DFT results

La$_2$MgCrO$_6$ in No. 2
functional: r2SCAN
enthalpy of formation: -3.2 eV/atom

ordered Mg$_{0.75}$Cd$_{0.25}$Se in No. 215
functional: r2SCAN
shear modulus G: 17 GPa
Young's modulus: 46 GPa

SrPd$_6$As$_4$ in No. 187
functional: RPBE
remark: +1.09 eV and +0.61 eV on other faces
H adsorption energy minus CO adsorption energy (RPBE): 1.04 eV

cubic ScB$_{12}$
functional: PBEsol
mass density: 2.89 g/cc
ΔE vs. competing phases: -11 meV per atom
total density of states (TDOS) at E$_F$: 0.08 per eV per atom
measured: density = 2.836 g/cm³ (cubic, X-ray density)

Ba$_2$Ta$_2$O$_7$ in No. 63
functional: r²SCAN, of the electrons alone, at long wavelengths
optical birefringence: 0.117
refractive index (RI): 2.078

Ag2HgSiO4 in P212121, no spin
functional: r2SCAN
mass density: 7.41 g/cc
cohesive energy per atom: 4.01 eV/atom

Sc$_6$Al$_2$O in No. 225
functional: r2SCAN
computed energy gap: 0.0 eV

Cs$_3$AlTe$_3$ in No. 14
functional: r²SCAN+rVV10
K$_0$: 13 GPa

Cu$_{16}$In$_8$Al$_7$SbSe$_{16}$S$_{16}$ in No. 1, no spin
functional: r²SCANh
computed energy gap: 1.5 eV

CsTaN$_2$ in No. 122
functional: HSE06+D3
enthalpy of formation: -1.0 eV/atom

Sc7Pt2S2 in C2/m
functional: r2SCAN
shear modulus G: 38 GPa
Young's modulus: 99 GPa

CrSnAsO$_6$ in No. 149
functional: r²SCAN+U
computed smallest valence-to-conduction band separation at the same k-point: 1.52 eV